DFT results

compound; space group; case; theory; remark; effective vibrational quantum ħΩ at charge +2 along the generalized coordinate Q between charge states +2 and +1 [meV]; lattice relaxation energy in charge state +1, starting from the relaxed structure of charge state +2 [eV]; Huang–Rhys factor in charge state +1, starting from the geometry of charge state +2; effective vibrational quantum ħΩ at charge +1 along the generalized coordinate Q between charge states +2 and +1 [meV]; full width at half maximum of the emission band at 0 K for electron capture at charge +2 [eV]
monoclinic HfO2; P21/c; Ca on Hf's site next to interstitial H, net spin 1 μB at charge +2 and 0 μB at charge +1; r2SCAN meta-GGA; "the same atoms are lower as another defect; one charge would lose its carrier to a band; such values missed their lab check"; 22; 0.99; 29; 27; 0.51